gas-phase protolysis Co(Me-amd)2 + HCl → Co(Me-amd)Cl + HMe-amd, HMe-amd: N,N'-dimethylacetamidine, Me-amd: N,N'-dimethylacetamidinate by ωB97X-D3(BJ) → internuclear separation of the reacting Co–N bond in the first reactant 2.03 Å, MBO of the reacting Co–N bond in reactant 1 1.08, Co partial charge in the first reactant (Hirshfeld scheme) 0.37 e, r(H-Cl) for the reacting bond of reactant 2 1.28 Å, Mayer bond index for the H-Cl bond that reacts in the second reactant 0.99
an intermediate of the gas-phase ligand exchange Co(Me-amd)2 + Al(CH3)3 → Co(Me-amd)(CH3) + Al(Me-amd)(CH3)2, quartet, with both the old and the new bonds; Me-amd: N,N'-dimethylacetamidinate by ωB97X-D3(BJ) → Co-N internuclear distance for the bond broken in going from reactants to products 2.01 Å, Mayer bond index of the Co-N bond that the reaction cleaves 0.55, Al-C internuclear distance for the bond broken in going from reactants to products 2.05 Å, Mayer bond index of the Al-C bond that the reaction cleaves 0.74, Co–C separation for the bond created by the reaction 2.30 Å, Mayer bond index of the Co-C bond that the reaction creates 0.39